Computed values

ωB97M-V//ωB97X-D3(BJ) gives the gas-phase dissociative ionization e⁻ + ZnMe(NHtBu) → Zn(NHtBu) + CH3⁺ + 2 e⁻ (remark: not checked against measurements) a 0 K thermochemical threshold energy of 13.03 eV.
B2GP-PLYP-D3(BJ)//ωB97X-D3(BJ) gives the gas-phase ion-pair formation e⁻ + PtMe → Pt⁻ + CH3⁺ + e⁻ (remark: not checked against measurements) a 0 K thermochemical threshold energy of 10.78 eV.
r²SCAN-D4//ωB97X-D3(BJ) gives the gas-phase dissociative electron attachment e⁻ + HfCpCl2 → HfCl2⁻ + Cp (remark: not checked against measurements) a 0 K thermochemical threshold energy of 3.45 eV.
B2GP-PLYP-D3(BJ)//ωB97X-D3(BJ) gives the gas-phase ion-pair formation e⁻ + Hf(EtCp)(NMe2)3 → Hf(EtCp)(NMe2)2⁺ (rearranged) + NMe2⁻ + e⁻ (remark: not checked against measurements) a 0 K thermochemical threshold energy of 8.31 eV.
CCSD(T)//ωB97X-D3(BJ) gives the gas-phase dissociative ionization e⁻ + ZnH(OMe) → ZnH + OCH3⁺ (rearranged) + 2 e⁻ (remark: not checked against measurements) a 0 K thermochemical threshold energy of 11.03 eV.
CCSD(T)//ωB97X-D3(BJ) gives the gas-phase electron–SiHFClBr collision process yielding the SiFClBr⁺ fragment ion, a neutral H atom and 2 free electrons (remark: not checked against measurements) a 0 K thermochemical threshold energy of 11.98 eV.
r²SCAN-D4//ωB97X-D3(BJ) predicts that the gas-phase dissociative ionization e⁻ + ZnMe(tBu) → ZnMe + tBu⁺ + 2 e⁻ (remark: not checked against measurements) has a 0 K thermochemical threshold energy of 9.07 eV.
PBE0-D3(BJ)//ωB97X-D3(BJ) gives the gas-phase dissociative ionization e⁻ + ZnMe(OCH2CF3) → Zn(OCH2CF3) + CH3⁺ + 2 e⁻ (remark: not checked against measurements) a 0 K thermochemical threshold energy of 13.12 eV.
B2GP-PLYP-D3(BJ)//ωB97X-D3(BJ) gives the gas-phase dissociative electron attachment e⁻ + As(iPr)Cl2 → As(iPr)Cl + Cl⁻ (remark: not checked against measurements) a 0 K thermochemical threshold energy of -0.22 eV.
CCSD(T)//ωB97X-D3(BJ) predicts that the electron-induced dipolar dissociation of gaseous TaHCl₂ into H⁻ and TaCl₂⁺ (remark: not checked against measurements) has a 0 K thermochemical threshold energy of 10.15 eV.
ωB97M-V//ωB97X-D3(BJ) gives the gas-phase dissociative electron attachment e⁻ + Hdmap → dmap + H⁻ (parent molecule: 1-dimethylamino-2-propanol, dmap: 1-dimethylamino-2-propoxyl radical) (remark: not checked against measurements) a 0 K thermochemical threshold energy of 3.67 eV.
PBE0-D3(BJ)//ωB97X-D3(BJ) gives the electron-induced dipolar dissociation of gaseous ScH₃ into H⁻ and ScH₂⁺ (remark: not checked against measurements; a ground state's spin is unsure) a 0 K thermochemical threshold energy of 9.00 eV.
ωB97M-V//ωB97X-D3(BJ) gives dissociative electron attachment to gas-phase MnS₂ yielding S⁻ and MnS (remark: not checked against measurements; spin-contaminated) a 0 K thermochemical threshold energy of 0.89 eV.
r²SCAN-D4//ωB97X-D3(BJ) gives the gas-phase ion-pair formation e⁻ + PbS2 → PbS⁺ + S⁻ + e⁻ (remark: not checked against measurements) a 0 K thermochemical threshold energy of 8.58 eV.
B2GP-PLYP-D3(BJ)//ωB97X-D3(BJ) gives the gas-phase ion-pair formation e⁻ + BCl2(NEt2) → BCl(NEt2)⁺ + Cl⁻ + e⁻ (remark: not checked against measurements) a 0 K thermochemical threshold energy of 7.67 eV.
r²SCAN-D4//ωB97X-D3(BJ) gives the gas-phase electron–CHFBr collision process yielding the CFBr⁺ fragment ion, a neutral H atom and 2 free electrons (remark: not checked against measurements) a 0 K thermochemical threshold energy of 12.98 eV.